r²SCAN gives the (100) surface of LaRhGeO in P4/nmm (4.1 Å film) a surface energy of 1.19 J/m^2.

MACE-MPA-0 (machine-learned potential) predicts that NbVAu10 in C2/m (remark: not the ground state) has a V/N of 17.9 Å³ per atom.

r2SCAN+rVV10 gives a (110)-oriented O₆SnTa₂ surface in #12 (3.5 Å thin film) (remark: doubtful: it includes the strain energy of another functional's geometry) a surface energy of 0.83 J/m^2.

GGA-PBEsol predicts that a neutral Sc-on-Ga antisite (site 2 of 3) in Sc4PdGa3 in Pmm2 (32-atom cell, from the pure elements) has an energy of formation of 1.79 eV.